Simulation summary

## RbZn<sub>2</sub>BO<sub>3</sub>Br<sub>2</sub> (space group R32), neutral Br vacancy defect, simulation box of 36 atoms
r2SCAN+D3(BJ)-ATM results
net magnetic moment of the simulation cell (spin only): 1 μB
largest local magnetic moment (spin contribution): 0.116 μB

## PtCu<sub>2</sub>Al<sub>2</sub> (space group P3m1)
HSE06 results
calculated E<sub>gap</sub>: 0.00 eV

## ZrMoN<sub>2</sub> (space group Pnma), O substitutional on N (next to 3 Mo and 3 Zr), 1 of 16 replaced
HSEsol results
electronic density of states near the Fermi level (within about 0.4 eV): 0.178 states/eV per atom

## Au6CuAl2 (space group Fmmm), (001) surface, 6.2 Å film
r2SCAN results
average nearest-neighbour interatomic distance: 2.664 Å
film thickness measured between the outermost atomic centers: 4.152 Å
shortest interatomic distance d<sub>min</sub>: 2.650 Å

## BeCdZnTe<sub>3</sub> (space group P3m1), (11-20) surface, 4.3 Å slab
HSE12 results
ionization potential (IP): 6.22 eV

## Cu<sub>4</sub>Zn<sub>3</sub> (space group R-3)
HSE06 results
electronic density of states near the Fermi level (within about 0.4 eV): 0.228 states/eV per atom

## InSnBi (space group P3m1), (11-20) surface, 5.1 Å slab
HSE06 results
remark: doubtful: it includes the strain energy of another functional's geometry
specific surface energy: 0.29 J/m^2

## NbRuCoAg (space group Pmmm), Fe substitutional on Co, 1 of 8 replaced
PBEsol results
substitutional energy: 0.15 eV

## Mg<sub>2</sub>HfO<sub>4</sub> (space group C2/m), (110) surface, 12.6 Å slab
HSE06 results
calculated E<sub>gap</sub>: 4.69 eV

## InTe (space group I4/mcm), Sr substituting for In (4-fold site), 1 in 16
PBEsol results
a: 8.190 Å
lattice parameter c: 7.259 Å
avg. dopant–NN distance (4 neighbors): 3.147 Å
change in cell volume per atom: -0.281 %

## NiPt2Ag5 (space group Cmmm)
LDA results
remark: doubtful: it includes the strain energy of another functional's geometry
E<sub>form</sub>: 0.11 eV/atom

## La<sub>2</sub>YNi (space group P4mm), (110) surface, 7.4 Å slab
SOGGA results
E<sub>vac</sub> − E<sub>F</sub>: 2.78 eV